InGaAl₂P₄ (space group Cm), -1.5% biaxial strain in the (001) plane / PET-OMat-S (machine-learned potential) / strain-induced change in total energy: 4.094 meV per atom / ⟨σ∥⟩ (tension positive): -2.042 GPa
Mg₄Zn₃O₇ (space group R3m), +1% biaxial strain in the (0001) plane / PET-OMat-S+D3(BJ) (machine-learned potential) / strain-induced change in total energy: 2.019 meV per atom / ⟨σ∥⟩ (tension positive): 3.368 GPa
In₅P₂As₂Sb (space group Imm2), +1.5% biaxial strain in the (001) plane / LDA / strain-induced change in total energy: 2.993 meV per atom / ⟨σ∥⟩ (tension positive): 1.144 GPa
layered lithium cobalt oxide (space group R-3m), -1.5% biaxial strain in the (11-20) plane / GGA-PBEsol / strain-induced change in total energy: 4.092 meV per atom / ⟨σ∥⟩ (tension positive): -5.161 GPa